Compound, System, Functional, Remark, Result
dissociation C₄H₆O₅ ⇌ C₄H₅O₅⁻ + H⁺ in water, "ligand, in any protonation state: L-malate", ωB97M-V/SMD//B3LYP-D4 with 12 explicit outer waters plus a DLPNO-CCSD(T) correction found without them, the method's mean absolute error on like measurements is 1.0 log units, acidity constant pK_a at 25 °C 6.0
"GaAs(110) surface carrying 1.5 adsorbed hydrogen atoms per nm², with no adsorbates beforehand", "reaction 1/2 H2(g) → H(surface), cell area 1.35 nm²", rev-vdW-DF2//r2SCAN+rVV10, r2SCAN+rVV10 missed its lab check on metals, mean differential reaction energy over the range from zero to this coverage 0.00 eV